DFT (r2SCAN) predicts that orthorhombic FrUTaO6 [#62] has a calculated Eg of 2.12 eV. DFT (r2SCAN) gives monoclinic Li4ScSeBr5 [#12] a density of 3.64 g/cm^3, a decomposition energy (negative if stable) of 58 meV per atom and a cohesive energy of the solid of 3.52 eV per atom. r2SCAN+rVV10 predicts that trigonal Zr4NCl6 [#164] has a ΔEf of -2.04 eV per atom. r2SCAN+rVV10 gives orthorhombic Rb2AgBi [#63] a total magnetic moment per atom of 0.00 μB per atom. DFT (r2SCAN) predicts that rhombohedral Ag5Au3S4 [#166] has an ε∞ of 9.13, a lowest optical phonon frequency at Γ of 12 1/cm and a maximum phonon frequency ω_max at Γ (with NAC) of 368 1/cm. hybrid DFT (HSE06) predicts that Hg2SCN [P-1] has a calculated minimum direct band gap of 1.61 eV. r2SCAN, for the best-conducting or the mean polarisation gives tetragonal MgCdIn [#99] a lowest plasmon energy (best-conducting or mean polarization) of 10.33 eV. DFT (r2SCAN) gives tetragonal TbSc4S5 [#87] (remark: 4f levels left out) a calculated Eg of 0.00 eV.